Q: What does r2SCAN with spin–orbit coupling give for hole transport in Ga$_{2}$S$_{2}$Se$_{2}$Sr in Cccm, #66?
A: The thermoelectric power at 300 K and a carrier density of 1e+18 cm⁻³ is 567 μV/K, the thermoelectric power at 300 K and a carrier density of 1e+19 cm⁻³ is 370 μV/K, the thermoelectric power at 300 K and a carrier density of 1e+20 cm⁻³ is 179 μV/K and the thermoelectric power at 300 K and a carrier density of 1e+21 cm⁻³ is 50 μV/K.

Task: estimate the r2SCAN result for RbSn2(PO4)3 in R-3 (remark: without LO-TO splitting).
Answer: maximum zone-center phonon frequency (no LO-TO splitting) 1207 cm⁻¹